DFT results

[rev-vdW-DF2] Pd(100) with one Pd atom 1.9 Å below the surface replaced by W: height of W relative to the top atomic plane of the clean surface = -1.88 Å, W offset from the lattice site = 0.05 Å, distance from the tungsten atom to its nearest palladium neighbor = 2.68 Å, net Bader charge of W = 1.21 e, maximal displacement magnitude among host atoms = 0.06 Å
[rev-vdW-DF2] W_Al in γ-TiAl(110) (Al termination, depth 2.7 Å), indices of the four-atom cell: height of W relative to the top atomic plane of the clean surface = -2.75 Å, W offset from the lattice site = 0.01 Å, distance from the tungsten atom to its nearest titanium neighbor = 2.76 Å, distance from the tungsten atom to its nearest aluminum neighbor = 2.80 Å, net Bader charge of W = -1.96 e, maximal displacement magnitude among host atoms = 0.09 Å
[rev-vdW-DF2] W in place of one Ru atom 0.7 Å below the Ru(10-10) surface: height of W relative to the top atomic plane of the clean surface = -0.69 Å, W offset from the lattice site = 0.01 Å, distance from the tungsten atom to its nearest ruthenium neighbor = 2.63 Å, net Bader charge of W = 0.74 e, maximal displacement magnitude among host atoms = 0.04 Å
[rev-vdW-DF2] Rh(110) with one Rh atom 4.0 Å below the surface replaced by W: height of W relative to the top atomic plane of the clean surface = -3.92 Å, W offset from the lattice site = 0.03 Å, distance from the tungsten atom to its nearest rhodium neighbor = 2.65 Å, net Bader charge of W = 1.09 e, maximal displacement magnitude among host atoms = 0.08 Å
[rev-vdW-DF2] one tungsten atom incorporated on the nickel sublattice of NiAl at 2.1 Å below the Al/Ni-terminated (110) face: height of W relative to the top atomic plane of the clean surface = -1.98 Å, W offset from the lattice site = 0.17 Å, distance from the tungsten atom to its nearest aluminum neighbor = 2.58 Å, distance from the tungsten atom to its nearest nickel neighbor = 2.72 Å, net Bader charge of W = -2.20 e, maximal displacement magnitude among host atoms = 0.21 Å
[rev-vdW-DF2] tungsten replacing one aluminum atom in the outermost layer of the (110) surface of IrAl terminated by aluminum and iridium: height of W relative to the top atomic plane of the clean surface = -0.12 Å, W offset from the lattice site = 0.12 Å, distance from the tungsten atom to its nearest iridium neighbor = 2.62 Å, distance from the tungsten atom to its nearest aluminum neighbor = 2.99 Å, net Bader charge of W = 0.95 e, maximal displacement magnitude among host atoms = 0.16 Å
[rev-vdW-DF2] Cu(100) with one Cu atom 5.4 Å below the surface replaced by W: height of W relative to the top atomic plane of the clean surface = -5.31 Å, W offset from the lattice site = 0.04 Å, distance from the tungsten atom to its nearest copper neighbor = 2.57 Å, net Bader charge of W = 0.50 e, maximal displacement magnitude among host atoms = 0.12 Å
[rev-vdW-DF2] one tungsten atom incorporated on the titanium sublattice of Ti5Si3 at 1.1 Å below the Si/Ti-terminated (0001) face: height of W relative to the top atomic plane of the clean surface = -1.18 Å, W offset from the lattice site = 0.05 Å, distance from the tungsten atom to its nearest silicon neighbor = 2.55 Å, distance from the tungsten atom to its nearest titanium neighbor = 2.67 Å, net Bader charge of W = -0.06 e, maximal displacement magnitude among host atoms = 0.06 Å